Simulation summary

| Compound | Symmetry | Functional | V/N [Å³ per atom] |
|---|---|---|---|
| NiTh2S4 | P21, monoclinic | r2SCANh | 21.5 |
| In7HfV7O28(CO4) | Cm, monoclinic | r2SCANh | 13.0 |